Calculations on cubic Cs2NaFeCl6 (+1.5% shear, axes [001] and [110]) with MACE-MPA-0 (machine-learned potential) yield a lowest optical-branch frequency at the BZ center (negative for an imaginary mode) of 31.13 1/cm. With DFT (PBEsol), we obtain for SrCdO2 (P3121) a lowest optical-branch frequency at the BZ center (negative for an imaginary mode) of 23.50 1/cm, a mean high-frequency relative permittivity of 4.423 and a static refractive index n(0) averaged over directions of 2.103. Calculations on Tl3InP2Sb2 (C2, monoclinic) (constrained to the Tl3InP2Bi2 lattice) with DFT (PBEsol) yield a lowest optical-branch frequency at the BZ center (negative for an imaginary mode) of 30.92 1/cm. Calculations on MoRh2 (Cmcm, orthorhombic) with MACE-MPA-0 (machine-learned potential) yield a lowest optical-branch frequency at the BZ center (negative for an imaginary mode) of 98.15 1/cm.